We ran DFT-r2SCAN on interstitial F at the (101) twin boundary of C54-TiSi2 (1.24 solute atoms per nm², with a the shortest axis and c the longest) (remark: not checked against measurements) and found that its most-stable-site segregation energy, bulk TiSi2 same-site reference, negative when bound is -0.33 eV.